Computed values

With r2SCAN+U, we obtain for MnGe(BO3)2 in R-3, No. 148 a computed band gap of 4.00 eV.